DFT results

thermal atomic layer deposition of rhodium on Rh(111) from (1,3-butadiene)(cyclopentadienyl)rhodium with O3 as the first co-reactant and H2 as the second, doses: 10 Pa for 2 s then 100 Pa for 10 s then 100 Pa for 10 s, with 5 s purges
functional: a mean-field microkinetic model on r2SCAN+rVV10//rev-vdW-DF2 (worse than guessing on published processes)
remark: this model missed its lab check; the precursor already loosens a ligand as it lands; the model has no sink for the precursor's carbon, so any that stays limits growth; the slab's lower magnetic state isn't used; self-limited growth
net GPC (Rh, 200 °C): 3.6 atoms/nm²
net GPC (Rh, 300 °C): 2.6 atoms/nm²
net GPC (Rh, 400 °C): 2.1 atoms/nm²